Computed values

- Al₂IrSc, (001) film, ca. 14 Å thick, in the ordered crystal's own setting: r2SCAN meta-GGA work function 4.08 eV
- Al₂As₈GaIn₅ (Amm2): DFT (PBEsol) volume 26.0 Å³ per atom
- BaN₃W (C2/m), (0 1 0) slab, 7.7 Å slab: vdW-DF-cx ionization energy 2.61 eV
- Ag₂Pd₅ (C2/c), (0 0 1) slab, 3.6 Å slab: PET-OMat-S (machine-learned potential) surface energy 1.35 J/m²
- zirconium disulfide (P6₃mc), Sb_Zr defect, on 1 of 8 sublattice sites: M11 (remark: doubtful) calculated widest gap near the Fermi level 1.204 eV, net spin moment of the cell 0.500 μB, largest spin moment on one atom 0.075 μB; vs expt.: undoped ZrS2 (phase not stated): band gap = 1.68 eV (indirect)
- Ru2CoNi2Al5 (P4mm), (110) surface, 8.3 Å film: DFT (PBEsol) surface energy 2.20 J/m²
- N₂TiZr (I4₁/amd), Ti_Zr⁰ defect, 32-atom host supercell: r²SCAN+SOC density of states within about 0.4 eV of the Fermi level 0.430 states/eV per atom
- Cu₂I₃Rb (Pnma), Tl_Rb defect, on 1 of 8 sublattice sites: r2SCAN meta-GGA substitution energy 2.01 eV
- Ca2Mg3Ir (P63/mmc), (10-10) surface, 5.1 Å film: HSE06 hybrid DFT work function 2.74 eV
- Bi₄SSeTe (P2₁/m): SCAN+rVV10 (remark: doubtful: it includes the strain energy of another functional's geometry) formation energy -0.18 eV per atom
- Al₅Ba₄GaSr (P6̄m2), V_Ga⁰ defect, 44-atom cell, μi = μi(pure element): HSE06 hybrid DFT (remark: doubtful: it includes the strain energy of another functional's geometry) formation energy 0.60 eV
- Ca₂O₁₀Ru₃ (C2/m): r2SCAN meta-GGA volume 12.4 Å³ per atom
- indium bismuthide (P4/nmm): DFT (PBEsol) lattice constant a 4.896 Å, lattice constant c 4.871 Å, density 9.210 g/cm³, mean distance to the nearest neighbour 3.130 Å, shortest distance between two atoms 3.130 Å; vs expt.: a = 5.015 Å (tetragonal PbO (B10) type, X-ray diffraction)
- Cd₂S₃Se₂Zn₃ (Cm): optB88-vdW calculated widest gap near the Fermi level 0.616 eV, calculated gap between filled and empty levels 0.616 eV
- RbNaO (P4/nmm): r2SCAN meta-GGA volume 17.8 Å³ per atom
- Pt4AuZn10 (C2/m), neutral Zn interstitial, 45-atom cell, from the pure elements: HSE06 hybrid DFT (remark: doubtful: it includes the strain energy of another functional's geometry) formation energy -0.72 eV
- delafossite AgInO2 (R-3m), Lu substituting for In, 1 in 7: HSE06 hybrid DFT (remark: doubtful: it includes the strain energy of another functional's geometry) substitution energy -4.83 eV
- BaBi3 (Pm-3m), (111) surface, 11.7 Å film: HSE06 hybrid DFT (remark: doubtful: it includes the strain energy of another functional's geometry) surface energy 0.30 J/m²
- Bi₂CsLi₄Na (P3m1): DFT (PBEsol) elastic constant C11 46.85 GPa, elastic constant C12 9.61 GPa, elastic constant C13 2.91 GPa, elastic constant C33 23.63 GPa, elastic constant C44 0.16 GPa, highest zone-centre vibration of the computed cell 356.6 cm⁻¹
- ditantalum silicide (Pnma), V_Si⁰ defect, 24-atom cell, Si-rich growth conditions: OFR2 (remark: doubtful: it includes the strain energy of another functional's geometry) formation energy 3.51 eV
- F₆HgPb₂ (Immm): PET-MAD-S 1.6 (machine-learned potential) lowest optical phonon at the zone centre (negative if imaginary) 58.60 cm⁻¹
- AlMnNiRu (F4̄3m): MACE-MPA-0 (machine-learned potential) volume 13.0 Å³ per atom
- S₃Sn₂Te (Pm): r²SCAN+D3(BJ) density of states within about 0.4 eV of the Fermi level 0.149 states/eV per atom
- Ag₂Al₂S₂SeTe (P1): PET-OMat-S (machine-learned potential) volume 24.7 Å³ per atom